Calculated properties

Formula; Space group; Case; Method; Remark; Initial-state EB(defective) − EB(pristine) for W 4f, averaged over 2 atoms 2.4 Å from the defect center [eV]; Initial-state chemical shift of the selenium 3d binding energy for one atom 2.5 Å from the centre of the defect, referenced to the perfect lattice [eV]; Initial-state EB(defective) − EB(pristine) for Se 3d, averaged over 2 atoms 2.8 Å from the defect center [eV]; Initial-state EB(defective) − EB(pristine) for Se 3d, averaged over 2 atoms 3.4 Å from the defect center [eV]; Initial-state EB(defective) − EB(pristine) for W 4f, averaged over 2 atoms 3.5 Å from the defect center [eV]; Initial-state EB(defective) − EB(pristine) for Se 3d, averaged over 2 atoms 3.5 Å from the defect center [eV]
2H-WSe2; P63/mmc; Nb on W's site next to O on Se's site, 2H polytype, at the measured lattice, charge -1; DFT (r2SCAN); such values missed their lab check, which had only other elements; -0.16; -0.65; -0.67; -0.61; -0.42; -0.38